Cu lattice-matched in-plane to an Ni(100) substrate by r²SCAN+rVV10 (remark: this method missed its lab check on wetting) -> per-atom energy of deposited monolayer 1 relative to the unstrained bulk metal (negative if the film wets the substrate) -0.24 eV, formation energy per atom of monolayer 2 relative to the unstrained bulk metal 0.01 eV, formation energy per atom of monolayer 3 relative to the unstrained bulk metal 0.00 eV, areal energy cost of depositing the first monolayer from the bulk metal (negative if favorable) -0.63 J/m², average energy per atom to desorb the whole first monolayer as free atoms 4.37 eV, energy per atom for the first ML to go subsurface, under the outermost substrate layer 0.39 eV
Zn lattice-matched in-plane to an Nb(100) substrate by r²SCAN+rVV10 (remark: this method missed its lab check on wetting) -> per-atom energy of deposited monolayer 1 relative to the unstrained bulk metal (negative if the film wets the substrate) -0.73 eV, formation energy per atom of monolayer 2 relative to the unstrained bulk metal -0.02 eV, formation energy per atom of monolayer 3 relative to the unstrained bulk metal 0.03 eV, areal energy cost of depositing the first monolayer from the bulk metal (negative if favorable) -1.08 J/m², average energy per atom to desorb the whole first monolayer as free atoms 2.42 eV, energy per atom for the first ML to go subsurface, under the outermost substrate layer 1.11 eV
W lattice-matched in-plane to an Os(0001) substrate by PBEsol (remark: the same calculation in r2SCAN+rVV10 missed its lab check on wetting) -> per-atom energy of deposited monolayer 1 relative to the unstrained bulk metal (negative if the film wets the substrate) 0.19 eV, formation energy per atom of monolayer 2 relative to the unstrained bulk metal 0.36 eV, formation energy per atom of monolayer 3 relative to the unstrained bulk metal 0.46 eV, areal energy cost of depositing the first monolayer from the bulk metal (negative if favorable) 0.47 J/m², average energy per atom to desorb the whole first monolayer as free atoms 8.95 eV, energy per atom for the first ML to go subsurface, under the outermost substrate layer -0.20 eV
pseudomorphically strained Re thin film on an adsorbate-free TaC(100) substrate by r²SCAN+rVV10 (remark: this method missed its lab check on wetting) -> per-atom energy of deposited monolayer 1 relative to the unstrained bulk metal (negative if the film wets the substrate) 1.98 eV, formation energy per atom of monolayer 2 relative to the unstrained bulk metal -0.54 eV, formation energy per atom of monolayer 3 relative to the unstrained bulk metal 0.33 eV, areal energy cost of depositing the first monolayer from the bulk metal (negative if favorable) 3.20 J/m², average energy per atom to desorb the whole first monolayer as free atoms 5.98 eV